Calculations on a Pca2_1 HfO2 (111) slab in vacuum (5 cation layers) (polarization along c, H2O adsorbed on both sides, 5 per side per 45 Å² surface cell) with r2SCAN on r2SCAN+rVV10 geometries (remark: not checked against measurements; some molecules are loosely bound and turn easily; sensitive to the arrangement of H) yield a vacuum-level shift on going from the negatively to the positively polarised face of -3.21 eV.

With PBEsol on r2SCAN geometries, we obtain for the mean line of the regular Ru atoms inside the electrode in a stack of amorphous SiO2 capacitor with Ru(0001) electrodes and 1.1 excess O atoms per nm² (remark: one small model of the interface) a standard deviation of the initial-state Ru 3d core-level shift across atoms of 0.02 eV.

Calculations on Pd1 Si1 Y1 (space group Pmmn) (geometry optimized at the r²SCAN level, axis convention a < c < b) with r2SCAN+SOC + Boltzmann transport with a constant mean free path (remark: not checked against measurements) yield a transverse Lorentz-force magnetoresistance Δρ/ρ (mean over three axes, B × MFP = 100 T nm) of 3.2 %, a transverse Lorentz-force magnetoresistance Δρ/ρ (mean over three axes, B × MFP = 1000 T nm) of 70 %, an orbital magnetoresistance with field parallel to current (average of three axes, B times mean free path = 100 T nm) of 0.71 % and an orbital magnetoresistance with field parallel to current (average of three axes, B times mean free path = 1000 T nm) of 9.3 %.

With ωB97M-V//ωB97X-D3(BJ), we obtain for P(OH)(g) + e⁻ → P(g) + OH⁻(g) (remark: not checked against measurements) a thermodynamic threshold (T = 0 K) of 2.12 eV.

With DFT-r2SCAN, we obtain for migration of the Mg_Al–V_Al pair in theta-aluminium oxide (path: the lowest for long-range travel along one line, charge -4) (remark: a rival form or path lies close; the pair may not be bound; not checked against measurements) a migration barrier at a hydrostatic volumetric strain of -1.5% of 2.800 eV, a migration barrier at a hydrostatic volumetric strain of +1.5% of 2.460 eV, an activation energy for migration under -2% biaxial strain in the (001) plane of 3.175 eV, an activation energy for migration under +2% biaxial strain in the (001) plane of 2.008 eV, a hopping barrier at ε = -1% under uniaxial stress σ ∥ [100] of 2.637 eV and a hopping barrier at ε = +1% under uniaxial stress σ ∥ [100] of 2.617 eV.

Calculations on zb-Al0.67Sc0.33N:B with B on 12.5% of cation sites (fully relaxed Al26Sc16B6N48 supercell, one special quasi-random structure) with HSE06 on r2SCAN+rVV10 geometries (remark: not checked against measurements) yield an energy referenced to the wurtzite polymorph of 152.6 meV per formula unit.

Calculations on the reaction BO* → B* + O* on Al-terminated θ-CuAl2(001) with rev-vdW-DF2 yield a B–O distance in the transition state, breaking bond of 2.25 Å, an imaginary frequency of the transition state (magnitude, rigid slab) of 170 1/cm, a q_Bader(ads) at the TS of -3.13 e and an E_ZPE(TS) − E_ZPE(IS) of -0.03 eV.

Calculations on one H2O molecule in PSG with a cation fraction P/(P + Si) of 1/9 (model Si32P4O74) (static structure, most stable location in one simulation box, center-to-nearest-atom distance in undisturbed glass: 2.42 Å, shortest contact: H···O 1.67 Å) with r2SCAN+rVV10 (remark: the glass is a bond-switching model) yield an atoms-in-molecules (AIM) net molecular charge of -0.01 e, a bond length (maximum over the molecule's bonds) of 0.983 Å, a maximum displacement magnitude among the glass matrix atoms of 0.34 Å and a glass strain energy of 0.18 eV.